Crystal	Method	Radius of the largest interstitial hole, to the nearest nucleus [Å]
asymmetrical tilt boundary (-9 16 -7)/(-1 1 0) in face-centered cubic iridium, tilt axis [111], misorientation 25.9°	r²SCAN	2.24
Σ79 (11 1 6)[11-2] symmetric tilt grain boundary in bcc W	r²SCAN	2.26